{"compound": "cubic ScIrCuIn", "space_group": "F-43m, no. 216", "method": "r2SCAN", "mean Bader basin volume V_Bader of Sc [Å^3]": 10.2, "mean Bader basin volume V_Bader of Ir [Å^3]": 24.4, "mean Bader basin volume V_Bader of Cu [Å^3]": 14.9, "mean Bader basin volume V_Bader of In [Å^3]": 16.7}
{"compound": "tetragonal Sc5Ga4Al", "space_group": "P4/mmm, no. 123", "method": "r2SCAN", "mean Bader basin volume V_Bader of Sc [Å^3]": 12.3, "mean Bader basin volume V_Bader of Ga [Å^3]": 25.0, "mean Bader basin volume V_Bader of Al [Å^3]": 25.4}